Calculations on (2,4-dimethylpentadienyl)(ethylcyclopentadienyl)ruthenium adsorbed on a full inhibitor layer of bis(dimethylamino)dimethylsilane (bound by SiMe2(NMe2)2 + H* → SiC4H12N* + C2H7N; 2.1 per nm²), less one molecule per cell, on amorphous SiO<sub>2</sub> surface with an OH density of 4.1 nm⁻² (cell footprint 1.45 nm², gas pressure set to 10 Pa) with transition-state theory on HSE06-D3(BJ)//r2SCAN+rVV10 (remark: not checked against measurements; one patch of a glass that a learned potential made; the reference layer relaxed to a lower form; the slab has a lower form; with estimated vibrations) yield a log10 of the fractional coverage of physisorbed or chemisorbed intact molecules in equilibrium with the gas at 250 °C, not counting reactions of -6.6.

Calculations on trichloro(cyclopentadienyl)hafnium adsorbed on a full inhibitor layer of bis(dimethylamino)dimethylsilane (bound by SiMe2(NMe2)2 → SiC6H17N2* + ½ H2; 1.9 per nm²) on Ru(0001) (clean surface) (cell footprint 1.57 nm², gas pressure set to 10 Pa) with transition-state theory on rev-vdW-DF2//r2SCAN+rVV10 (remark: not checked against measurements; with estimated vibrations) yield a log10 of the fractional coverage of physisorbed or chemisorbed intact molecules in equilibrium with the gas at 250 °C, not counting reactions of -9.8.

With transition-state theory on r2SCAN+rVV10, we obtain for methoxo(methyl)bis(methylcyclopentadienyl)hafnium adsorbed on a full inhibitor layer of acetic acid (bound by AcOH → C2H3O2* + ½ H2; 7.4 per nm²), less one molecule per cell, on W(110) (clean surface) (cell footprint 1.48 nm², gas pressure set to 10 Pa) (remark: not checked against measurements; with estimated vibrations) a log10 of the fractional coverage of physisorbed or chemisorbed intact molecules in equilibrium with the gas at 250 °C, not counting reactions of -10.5.

With transition-state theory on ωB97M-V//r2SCAN+rVV10, we obtain for tetrakis(tert-butoxo)hafnium adsorbed on amorphous Si<sub>3</sub>N<sub>4</sub> film surface with NH<sub>2</sub> and NH site densities of 4.3 and 4.3 nm⁻², respectively (cell footprint 2.33 nm², gas pressure set to 10 Pa) (remark: not checked against measurements; one patch of a glass that a learned potential made; the slab has a lower form) a log10 of the fractional coverage of physisorbed or chemisorbed intact molecules in equilibrium with the gas at 250 °C, not counting reactions of -4.6.